{"compound": "a free-standing (101) film of 6 cation layers cut from tetragonal (P42/nmc) ZrO2", "system": "indexed on a 3.6 × 3.6 × 5.2 Å cell, bare, doped with 2 Ga for Zr and 1 O vacancy per 45 Å² cell, dopants in the outermost cation layer", "method": "one-shot HSE06 on r2SCAN+rVV10 orbitals and geometries", "remark": "the same calculation in r2SCAN+rVV10 missed its lab check; the doped film is only metastable with the dopants in the middle", "ΔE_seg(Ga) relative to the middle of the film, < 0 if favorable [eV per Ga]": -0.667}